Within r²SCAN+rVV10, monoclinic hexachloroethane (C₂Cl₆) (C2/m, no. 12) is found to have a crystal lattice energy of 75.9 kJ mol⁻¹.

Within r²SCAN+D4, HgCl2 (Pnma) is found to have a crystal lattice energy of 82.2 kJ mol⁻¹.

Within r²SCAN+rVV10, P4O8 (C2/c) is found to have a crystal lattice energy of 125.6 kJ mol⁻¹ and an E_latt (no dispersion correction) of 58.3 kJ mol⁻¹.

Within r²SCAN+D4, monoclinic tetraarsenic tetrasulfide (As₄S₄) (C2/c, no. 15) is found to have a crystal lattice energy of 119.0 kJ mol⁻¹.

Within r²SCAN+D4, monoclinic WAsOF₇ (P2₁/m, no. 11) is found to have a crystal lattice energy of 90.8 kJ mol⁻¹.

Within r²SCAN+D4, monoclinic SiH₂Se (Cm, no. 8) is found to have a crystal lattice energy of 67.0 kJ mol⁻¹.

monoclinic NH₄P (P2₁/c, no. 14) was studied in r²SCAN+D4, where its crystal lattice energy equals 55.5 kJ mol⁻¹ and its E_latt (no dispersion correction) equals 38.0 kJ mol⁻¹.

Within r²SCAN+D4, trigonal boron trifluoride (BF₃) (P3₁21, no. 152) is found to have a crystal lattice energy of 33.0 kJ mol⁻¹.

orthorhombic chlorine trifluoride (ClF₃) (Pnma, no. 62) was studied in r²SCAN+rVV10, where its crystal lattice energy equals 53.7 kJ mol⁻¹.

rhombohedral arsenic triiodide (AsI₃) (R3̄, no. 148) was studied in r²SCAN+rVV10, where its crystal lattice energy equals 100.2 kJ mol⁻¹.

Within r²SCAN+rVV10, monoclinic GeIBr₂ (C2/m, no. 12) is found to have a crystal lattice energy of 91.9 kJ mol⁻¹.

triclinic mercury gallium chloride (HgGaCl₄) (P1̄, no. 2) was studied in PBE+D3, where its crystal lattice energy equals 195.0 kJ mol⁻¹.

orthorhombic HgBrCl (Pnma, no. 62) was studied in r²SCAN+D4, where its crystal lattice energy equals 79.1 kJ mol⁻¹.

P2S18 (P-1) was studied in r²SCAN+D4, where its crystal lattice energy equals 157.8 kJ mol⁻¹.

Within r²SCAN+D3, triclinic OsC₃O₃I₃ (P1̄, no. 2) is found to have a crystal lattice energy of 233.8 kJ mol⁻¹.

monoclinic bromosilane (SiH₃Br) (P2₁/c, no. 14) was studied in r²SCAN+D4, where its crystal lattice energy equals 35.1 kJ mol⁻¹ and its E_latt (no dispersion correction) equals 18.2 kJ mol⁻¹.

Hg3Al2Br8 (P-1) was studied in r²SCAN+D4, where its crystal lattice energy equals 223.5 kJ mol⁻¹.

Within r²SCAN+D4, tetragonal CHP (I4mm, no. 107) is found to have a crystal lattice energy of 24.4 kJ mol⁻¹ and an E_latt (no dispersion correction) of 10.9 kJ mol⁻¹.

orthorhombic TaBrCl₄ (Pmmn, no. 59) was studied in r²SCAN+rVV10, where its crystal lattice energy equals 60.6 kJ mol⁻¹.

Within r²SCAN+D4, monoclinic C₄O₂N₄S₂ (C2/m, no. 12) is found to have a crystal lattice energy of 100.5 kJ mol⁻¹ and an E_latt (no dispersion correction) of 48.4 kJ mol⁻¹.

Within r²SCAN+D4, triclinic selenium dioxide (Se₂O₄) (P1̄, no. 2) is found to have a crystal lattice energy of 126.1 kJ mol⁻¹ and an E_latt (no dispersion correction) of 85.9 kJ mol⁻¹.

trigonal phosphoryl fluoride (POF₃) (P3̄m1, no. 164) was studied in r²SCAN+D4, where its crystal lattice energy equals 48.1 kJ mol⁻¹ and its E_latt (no dispersion correction) equals 30.1 kJ mol⁻¹.

TaI2Br3 (Pmmn) was studied in rev-vdW-DF2, where its crystal lattice energy equals 79.8 kJ mol⁻¹.

orthorhombic phosphorus trichloride (PCl₃) (Pnma, no. 62) was studied in r²SCAN+D4, where its crystal lattice energy equals 43.1 kJ mol⁻¹.

monoclinic AlN₄Cl₃ (C2/c, no. 15) was studied in r²SCAN+D4, where its crystal lattice energy equals 49.3 kJ mol⁻¹.

Within r²SCAN+D4, monoclinic P₄Se₄ (C2/c, no. 15) is found to have a crystal lattice energy of 119.3 kJ mol⁻¹.

orthorhombic mercury(II) bromide iodide (HgIBr) (Cmc2₁, no. 36) was studied in r²SCAN+D4, where its crystal lattice energy equals 78.0 kJ mol⁻¹.

AuXeF5 (Cm) was studied in r²SCAN+D4, where its crystal lattice energy equals 127.4 kJ mol⁻¹.

Within r²SCAN+D4, orthorhombic GeHCl₃ (Pnma, no. 62) is found to have a crystal lattice energy of 46.7 kJ mol⁻¹.

Within r²SCAN+D3, monoclinic SiH₃I (P2₁/c, no. 14) is found to have a crystal lattice energy of 44.7 kJ mol⁻¹.

monoclinic gold gallium chloride (AuGaCl₄) (C2/m, no. 12) was studied in rev-vdW-DF2, where its crystal lattice energy equals 106.5 kJ mol⁻¹.

orthorhombic antimony trichloride (SbCl₃) (Pnma, no. 62) was studied in r²SCAN+D4, where its crystal lattice energy equals 71.5 kJ mol⁻¹.